DFT results

product complex of the gas-phase protolysis NiCp(NO) + HI → NiI(NO) + CpH, 2S+1 = 1
functional: PW6B95-D3(BJ)//ωB97X-D3(BJ)
remark: not checked against measurements; spin-contaminated
H(298 K) − ΣH(free reactants, 298 K): -26.5 kJ/mol

intermediate formed when WOF4 undergoes gas-phase ligand exchange with Al(C2H5)3 to yield WO(C2H5)F3 and Al(C2H5)2F, total spin 0, having both the existing and the new bonds
functional: ωB97M-V//ωB97X-D3(BJ) (ωB97X-V for some structures)
remark: not checked against measurements
H(298 K) − ΣH(free reactants, 298 K): -70.3 kJ/mol

reactant complex of the gas-phase ligand exchange Mo((CH3)3CN)2Cl2 + SiH3N(CH3)2 → Mo((CH3)3CN)2(N(CH3)2)Cl + SiH3Cl, 2S+1 = 1
functional: r2SCAN-D4//ωB97X-D3(BJ)
remark: not checked against measurements
H(298 K) − ΣH(free reactants, 298 K): -40.2 kJ/mol

the product complex of the gas-phase ligand exchange AlHCl2 + AlH3 → AlH2Cl + AlH2Cl, singlet
functional: ωB97M-V//ωB97X-D3(BJ)
remark: not checked against measurements
H(298 K) − ΣH(free reactants, 298 K): -119.6 kJ/mol

prereaction complex for the ligand exchange Mo(CH2CHCH2)4(g) + Al(CH3)3(g) → Mo(CH2CHCH2)3(CH3)(g) + Al(CH2CHCH2)(CH3)2(g), 2S+1 = 1
functional: PBE0-D3(BJ)//ωB97X-D3(BJ)
remark: not checked against measurements
H(298 K) − ΣH(free reactants, 298 K): -36.2 kJ/mol

reactant complex of the gas-phase reaction Hf(CH3O)3Cp + SiH(OSiH3)3 → HfH(CH3O)2Cp + Si(OCH3)(OSiH3)3, singlet; second reactant: a molecular model of a hydride; surface modeled: silica
functional: PW6B95-D3(BJ)//ωB97X-D3(BJ)
remark: not checked against measurements
H(298 K) − ΣH(free reactants, 298 K): -64.8 kJ/mol

complex formed between AlF3 and GeH3 prior to the gas-phase abstraction yielding AlF2 and GeH3F, spin-1/2 state
functional: PW6B95-D3(BJ)//ωB97X-D3(BJ)
remark: not checked against measurements
H(298 K) − ΣH(free reactants, 298 K): -40.2 kJ/mol

post-reaction complex of the gas-phase ligand exchange RhCl3 + Al(N(CH3)2)3 → Rh(N(CH3)2)Cl2 + Al(N(CH3)2)2Cl, 2S+1 = 1
functional: ωB97M-V//ωB97X-D3(BJ)
remark: not checked against measurements; a ground state's spin is unsure
H(298 K) − ΣH(free reactants, 298 K): -353.5 kJ/mol

prereaction complex for the ligand exchange HfH(CH3O)3(g) + AlH3(g) → HfH2(CH3O)2(g) + AlH2(CH3O)(g), 2S+1 = 1
functional: ωB97M-V//ωB97X-D3(BJ)
remark: not checked against measurements
H(298 K) − ΣH(free reactants, 298 K): -122.1 kJ/mol

intermediate of the gas-phase ligand exchange NiCp(NO) + AlCl3 → NiCl(NO) + AlCpCl2, total spin 0, having both the existing and the new bonds
functional: PW6B95-D3(BJ)//ωB97X-D3(BJ)
remark: not checked against measurements; spin-contaminated
H(298 K) − ΣH(free reactants, 298 K): -42.2 kJ/mol

reactant complex of the gas-phase oxidative addition Cu(acac) + SiH2Cl2 → Cu(SiH2Cl)(acac)Cl, singlet; acac: acetylacetonate
functional: PBE0-D3(BJ)//ωB97X-D3(BJ)
remark: not checked against measurements
H(298 K) − ΣH(free reactants, 298 K): -71.1 kJ/mol

reactant-side complex (gas-phase protolysis, Ti(CH3O)F3 + CH3OH → Ti(CH3O)2F2 + HF), 2S+1 = 1
functional: ωB97M-V//ωB97X-D3(BJ)
remark: not checked against measurements
H(298 K) − ΣH(free reactants, 298 K): -51.2 kJ/mol

pre-reaction complex of the gas-phase insertion IrH(CO)4 + SiF2 → Ir(SiHF2)(CO)4, 2S+1 = 1
functional: PW6B95-D3(BJ)//ωB97X-D3(BJ)
remark: not checked against measurements
H(298 K) − ΣH(free reactants, 298 K): -13.6 kJ/mol

reactant complex (RC) of the oxidative addition IrH(PF3)3(g) + N2H4(g) → IrH(NH2)2(PF3)3(g), 2S+1 = 1
functional: PW6B95-D3(BJ)//ωB97X-D3(BJ)
remark: not checked against measurements; strong spin-orbit coupling is left out
H(298 K) − ΣH(free reactants, 298 K): -76.3 kJ/mol

reactant complex of the gas-phase insertion Co(tmeda)Cl2 + SiF2 → Co(SiClF2)(tmeda)Cl, quartet; tmeda: tetramethylethylenediamine
functional: r2SCAN-D4//ωB97X-D3(BJ)
remark: not checked against measurements
H(298 K) − ΣH(free reactants, 298 K): -65.3 kJ/mol

reactant complex of the gas-phase ligand exchange RhCl3 + Si(CH3)3(N(CH3)2) → Rh(N(CH3)2)Cl2 + SiCl(CH3)3, 2S+1 = 1
functional: r2SCAN-D4//ωB97X-D3(BJ)
remark: not checked against measurements; a ground state's spin is unsure
H(298 K) − ΣH(free reactants, 298 K): -177.2 kJ/mol

the reactant complex of the gas-phase abstraction Cu(P(CH3)3)Cp + Cl → Cu(P(CH2)(CH3)2)Cp + HCl, doublet
functional: ωB97M-V//ωB97X-D3(BJ)
remark: not checked against measurements
H(298 K) − ΣH(free reactants, 298 K): -224.0 kJ/mol

prereaction complex for the ligand exchange Ta(C2H5)F4(g) + Zn(C2H5)2(g) → Ta(C2H5)2F3(g) + Zn(C2H5)F(g), 2S+1 = 1
functional: ωB97M-V//ωB97X-D3(BJ)
remark: not checked against measurements
H(298 K) − ΣH(free reactants, 298 K): -32.3 kJ/mol

the product complex of the gas-phase ligand exchange W((CH3)3CN)2(N(CH3)2)2 + BH3 → WH((CH3)3CN)2(N(CH3)2) + BH2N(CH3)2, singlet
functional: r2SCAN-D4//ωB97X-D3(BJ)
remark: not checked against measurements
H(298 K) − ΣH(free reactants, 298 K): -193.1 kJ/mol

reactant-side complex (gas-phase protolysis, Rh(CH3O)2F4 + CH3OH → Rh(CH3O)3F3 + HF), S = 3/2
functional: PBE0-D3(BJ)//ωB97X-D3(BJ)
remark: not checked against measurements
H(298 K) − ΣH(free reactants, 298 K): -53.0 kJ/mol

reactant complex of the gas-phase reaction Mo(MeCp)(CO)(NO) + SiH(OSiH3)3 → MoH(Si(OSiH3)3)(MeCp)(CO)(NO), singlet; second reactant: a molecular model of a hydride; surface modeled: silica
functional: r2SCAN-D4//ωB97X-D3(BJ)
remark: not checked against measurements
H(298 K) − ΣH(free reactants, 298 K): -164.6 kJ/mol

reactant complex of the gas-phase protolysis Co(tmeda)Cl2 + H2O2 → Co(tmeda)(OOH)Cl + HCl, quartet; tmeda: tetramethylethylenediamine
functional: r2SCAN-D4//ωB97X-D3(BJ)
remark: not checked against measurements
H(298 K) − ΣH(free reactants, 298 K): -64.9 kJ/mol

reactant complex of the gas-phase abstraction by CH3 from Al(N(CH3)2)3, giving Al(CH3NCH2)(N(CH3)2)2 and CH4, spin-1/2 state
functional: ωB97M-V//ωB97X-D3(BJ)
remark: not checked against measurements
H(298 K) − ΣH(free reactants, 298 K): -82.1 kJ/mol

the reactant complex of the gas-phase abstraction Cu(hfac)(vtms) + OH → Cu(Si(CH2)(CH3)2(CHCH2))(hfac) + H2O, doublet; hfac: hexafluoroacetylacetonate, vtms: vinyltrimethylsilane, SiC5H12
functional: PW6B95-D3(BJ)//ωB97X-D3(BJ)
remark: not checked against measurements
H(298 K) − ΣH(free reactants, 298 K): -143.0 kJ/mol

the product complex of the gas-phase ligand exchange PtH2(MeCp)(CH3) + AlH3 → PtH3(MeCp) + AlH2(CH3), singlet
functional: PBE0-D3(BJ)//ωB97X-D3(BJ)
remark: not checked against measurements
H(298 K) − ΣH(free reactants, 298 K): -129.2 kJ/mol

prereaction complex for the ligand exchange ScH2Cl(g) + AlH3(g) → ScH3(g) + AlH2Cl(g), 2S+1 = 1
functional: r2SCAN-D4//ωB97X-D3(BJ)
remark: not checked against measurements
H(298 K) − ΣH(free reactants, 298 K): -196.1 kJ/mol

reactant-side complex (gas-phase protolysis, Nb(CH3)3Cl2 + CH3OH → Nb(CH3O)(CH3)2Cl2 + CH4), 2S+1 = 1
functional: r2SCAN-D4//ωB97X-D3(BJ)
remark: not checked against measurements
H(298 K) − ΣH(free reactants, 298 K): -24.9 kJ/mol

reactant-side complex (gas-phase protolysis, ReCl5 + HCOOH → Re(HCOO)Cl4 + HCl), multiplicity = 3
functional: PBE0-D3(BJ)//ωB97X-D3(BJ) (ωB97X-V for some structures)
remark: not checked against measurements; strong spin-orbit coupling is left out
H(298 K) − ΣH(free reactants, 298 K): -71.8 kJ/mol

the reactant complex of the gas-phase protolysis TaBr2F3 + HF → TaBrF4 + HBr, singlet
functional: PW6B95-D3(BJ)//ωB97X-D3(BJ)
remark: not checked against measurements
H(298 K) − ΣH(free reactants, 298 K): -31.2 kJ/mol

the reactant complex of the gas-phase oxidative addition RhCp(CO) + PH3 → RhH(PH2)Cp(CO), singlet
functional: r2SCAN-D4//ωB97X-D3(BJ)
remark: not checked against measurements
H(298 K) − ΣH(free reactants, 298 K): -209.9 kJ/mol

product complex of the gas-phase ligand exchange PtH(CH3)2Cp + AlH3 → PtH2(CH3)Cp + AlH2(CH3), 2S+1 = 1
functional: PW6B95-D3(BJ)//ωB97X-D3(BJ)
remark: not checked against measurements
H(298 K) − ΣH(free reactants, 298 K): -116.1 kJ/mol

intermediate (IM) formed from RuCl2(CO)3 and SiCl2 en route to the insertion product Ru(SiCl3)Cl(CO)3 in the gas phase, total spin 0, having both the existing and the new bonds
functional: PBE0-D3(BJ)//ωB97X-D3(BJ)
remark: not checked against measurements
H(298 K) − ΣH(free reactants, 298 K): -241.1 kJ/mol